Simulation summary

α-Al2O3 [R-3c], interstitial C, charge +3, spin 1/2, about C1 symmetry by HSE06 (remark: a lower, rearranged state exists) => net spin magnetization summed over all Al sites 0.03 electrons, net spin magnetization summed over all C sites 0.65 electrons, net spin magnetization summed over all O sites 0.33 electrons
one-layer-thick 2D MoS<sub>2</sub>, one impact of a neutral 25 eV He atom, incident along the normal, aimed at a point 0.1 Å from the highest Mo atom, on a line that passes 1.77 Å from S at the top and 1.80 Å from S at the top, slab at 0 K, at the moment of the greatest force on the projectile by PBEsol on r²SCAN geometries (remark: not checked against measurements; one trajectory, not a mean) => potential energy with respect to the substrate at rest and the projectile at infinite separation 23.37 eV
trisilylamine adsorbed on hydroxylated bixbyite Y2O3(111), with 3.1 bridging OH per nm², not dissociated, surface concentration 0.52E14 cm-2 by HSE06-D3//r²SCAN+rVV10 (remark: not checked against measurements) => E<sub>ad</sub> (negative values indicate attraction to the surface) -2.37 eV
Cu<sub>3</sub>Au [Pm-3m], (111) SISF, offset by 1/3[-1-12], ε<sub>⊥</sub> = 3% (tensile), with the work term at fixed normal stress by r2SCAN (remark: this method missed its lab check) => fault energy per unit area 38.4 mJ/m²